Computed values

| formula | symmetry | system | theory | distance between the Al-Al neighbours that the load stretches most (at 0% tensile strain) [Å] | distance between the Al-Al neighbours that the load stretches most (at 1% tensile strain) [Å] | distance between the Al-Al neighbours that the load stretches most (at 2.5% tensile strain) [Å] | distance between the Al-Al neighbours that the load stretches most (at 5% tensile strain) [Å] | distance between the Al-Al neighbours that the load stretches most (at 7.5% tensile strain) [Å] | distance between the Al-Al neighbours that the load stretches most (at 10% tensile strain) [Å] |
|---|---|---|---|---|---|---|---|---|---|
| Al | Fm-3m | under a constant hydrostatic pressure of 4 GPa, in tension along [100], other stresses relaxed, stress and strain counted from the hydrostatic state | r2SCAN | 2.783 | 2.793 | 2.808 | 2.835 | 2.864 | 2.895 |